| crystal | symmetry | system | method | remark | result |
|---|---|---|---|---|---|
| tetragonal Sc3CoIn2 | P4/mmm, #123 | at 5 GPa | PBEsol+DMFT | - | maximum PM-phase persistent d-shell moment 0.357 μ_B; largest instantaneous d-shell magnetic moment 1.461 μ_B; mass enhancement factor 1.220 |
| monoclinic Ti4Co2AgIn4 | P2/m, #10 | -1.2% biaxial strain in the (001) plane | DFT (r2SCAN) | - | lattice parameter along the a axis 7.150 Å; cell length b 3.044 Å; lattice parameter c 8.769 Å; ρ 7.645 g/cm^3; nearest-neighbor distance averaged over all atoms 2.578 Å; minimum first-shell distance around Ti 2.406 Å |
| hexagonal V4InAlC2 | P-6m2, #187 | - | DFT (PBEsol) | - | formation energy from the elements -0.51 eV per atom |
| AgYTe2 | I-42d | - | DFT (r2SCAN) | - | C33 45.93 GPa; C44 7.29 GPa; Poisson's ratio νH in the Hill approximation 0.429; longitudinal sound velocity vl (polycrystalline) 2.977 km/s; polycrystalline shear wave velocity 1.047 km/s; θD^el 106.2 K |
| VPt3Zn2 | P4/mmm | - | DFT (r2SCAN) | - | formation energy from the elements -0.62 eV per atom |
| CaEu2Al6Ge6 | P-31m | - | PET-OMat-S (machine-learned potential) | - | B0 55 GPa |
| orthorhombic Pt2Se3 | Cmcm, #63 | - | rev-vdW-DF2 | - | atomic volume 23.4 Å³ per atom |
| Hf2ZnAl | Pmmm | - | HSE12 | - | electronic density of states near the Fermi level (within about 0.2 eV) 0.502 states/eV per atom; ⟨vF⟩ 4.087 10⁵ m/s; modulus of rigidity (Hill average) 51.84 GPa; VRH Young's modulus 134.7 GPa; Poisson's ratio νH in the Hill approximation 0.299; longitudinal sound velocity vl (polycrystalline) 4.233 km/s |
| Ta8Si | I4/mmm | - | hybrid DFT (HSE06) | - | formation energy from the elements -0.13 eV per atom |
| rhombohedral Al5P2AsSb2 | R3m, #160 | - | DFT (PBEsol) | doubtful: the gap is so narrow that the bands may be crossed or inverted | computed band gap 0.12 eV |
| triclinic Sn2Zn3Te2O3 | P1, #1 | - | DFT (r2SCAN) | - | average electron effective mass 0.36 m₀ |
| orthorhombic Ta5VRhNi | Pmm2, #25 | - | PET-OMat-S (machine-learned potential) | - | atomic volume 16.3 Å³ per atom |
| Na6CrFeSi2C2O14 | Pm | +0.75% shear strain between [010] and [100] | DFT (r2SCAN) | not the ground state | net magnetic moment μ 0.31 μ_B/atom |
| monoclinic Sr5LaN4 | C2/m, #12 | +1% biaxial strain in the (100) plane | DFT (PBEsol) | doubtful: the average over energy may be far from the value at the Fermi level itself, and can even change the other way | electronic density of states near the Fermi level (within about 0.2 eV) 0.304 states/eV per atom |
| TiSeS4 | P2/m | -3.6% biaxial strain in the (100) plane | PET-OMAD-S+D3(BJ) (machine-learned potential) | - | atomic volume 17.4 Å³ per atom |
| Pd3TeS3Se2 | P3m1 | - | rev-vdW-DF2 | - | atomic volume 19.1 Å³ per atom |